With HSE06, we obtain for K2CuIBr6 (I4/mmm, No. 139) a theoretical minimum vertical gap between the valence and conduction bands of 0.67 eV, a theoretical electronic band gap E_g with SOC included of 0.42 eV and a theoretical minimum direct band gap with spin-orbit coupling of 0.53 eV.
With r²SCAN+U+rVV10, we obtain for KCu2OsBr8 (P-1, No. 2) a theoretical minimum vertical gap between the valence and conduction bands of 0.10 eV and a theoretical electronic band gap E_g with SOC included of 0.07 eV.
Calculations on AgCrTe2 (R3m) with GW (G0W0@HSE06) yield a theoretical minimum vertical gap between the valence and conduction bands of 1.43 eV, a theoretical electronic band gap E_g with SOC included of 0.46 eV, a quasiparticle weight at the valence band maximum of 0.78 and a quasi-particle pole strength at the conduction band bottom of 0.72.
Calculations on Sr4N2Se (Cmcm, No. 63) with HSE06 yield a theoretical minimum vertical gap between the valence and conduction bands of 1.46 eV and a theoretical electronic band gap E_g with SOC included of 1.19 eV.
Calculations on Hg(SeH)I (R3m, No. 160) with HSE06 yield a theoretical minimum vertical gap between the valence and conduction bands of 0.58 eV, a theoretical electronic band gap E_g with SOC included of 0.28 eV and a theoretical minimum direct band gap with spin-orbit coupling of 0.28 eV.
With HSE06, we obtain for C16H17N3O2 (P-1, No. 2) a theoretical minimum vertical gap between the valence and conduction bands of 4.91 eV and a theoretical electronic band gap E_g with SOC included of 4.89 eV.
With HSE06, we obtain for lead zirconate titanate 50/50 (P4mm, No. 99) a theoretical minimum vertical gap between the valence and conduction bands of 3.94 eV, a theoretical electronic band gap E_g with SOC included of 3.19 eV and a theoretical minimum direct band gap with spin-orbit coupling of 3.65 eV.
Calculations on Lu2PdO4 (Cmce, No. 64) with HSE06 yield a theoretical minimum vertical gap between the valence and conduction bands of 2.14 eV and a theoretical electronic band gap E_g with SOC included of 2.05 eV.
Calculations on CsRbPb2F6 (Amm2, No. 38) with HSE06 yield a theoretical minimum vertical gap between the valence and conduction bands of 4.81 eV, a theoretical electronic band gap E_g with SOC included of 4.05 eV and a theoretical minimum direct band gap with spin-orbit coupling of 4.07 eV.
Calculations on AgPuMo2O8 (I-4, No. 82) with HSE06 yield a theoretical minimum vertical gap between the valence and conduction bands of 2.32 eV.
Calculations on NbIBr3 (Immm, No. 71) with HSE06 yield a theoretical minimum vertical gap between the valence and conduction bands of 1.71 eV, a theoretical electronic band gap E_g with SOC included of 1.59 eV and a theoretical minimum direct band gap with spin-orbit coupling of 1.59 eV.
With HSE06, we obtain for YCuSnTe3 (Pnma, No. 62) a theoretical minimum vertical gap between the valence and conduction bands of 1.63 eV, a theoretical electronic band gap E_g with SOC included of 1.02 eV and a theoretical minimum direct band gap with spin-orbit coupling of 1.43 eV.